Computed values

Q: What does LDA give for PtW3 (Pm-3m)?
A: The average DOS within approximately ±0.2 eV of the Fermi level is 0.727 states/eV per atom, the ⟨vF⟩ is 6.516 10⁵ m/s, the Voigt–Reuss–Hill shear modulus is 140.0 GPa, the aggregate Young's modulus Y (VRH) is 370.2 GPa, the single-crystal elastic constant C11 is 450.1 GPa and the single-crystal elastic constant C12 is 296.2 GPa.

Q: What does LDA give for shandite-type Pb2Rh3S2?
A: The average DOS within approximately ±0.2 eV of the Fermi level is 0.503 states/eV per atom.

Task: estimate the PBE result for BiCuO4Sm (I4mm) (+2.4% uniaxial strain along [100]).
Answer: average DOS within approximately ±0.2 eV of the Fermi level 0.735 states/eV per atom, degree of spin polarisation around EF 86.48 %, highest spin magnetic moment among all atomic sites 4.948 μ_B, energy difference ΔE with respect to the unstrained lattice 3.150 meV/atom and uniaxial stress σ (positive in tension) 3.077 GPa

Q: What does PBE give for Al2TiW (Pmmm) (+2.25% shear strain between [001] and [010])?
A: The average DOS within approximately ±0.2 eV of the Fermi level is 0.518 states/eV per atom and the ⟨vF⟩ is 4.229 10⁵ m/s.